Simulation summary

r2SCAN+rVV10 gives the reaction Ga-O + HCl → Ga-Cl + H-O of one molecule with one Ga-O bond in InGaZnO4 glass (bare glass, at a typical 1.84 Å Ga–O bond, attacked Ga bonded to 4 O, leaving O to 2 Ga and 1 Zn at 115° and 122° to the bond) (remark: a learned potential made the glass) a Bader charge of the attacked Ga of 1.90 e and a Bader charge of the leaving O of -1.29 e.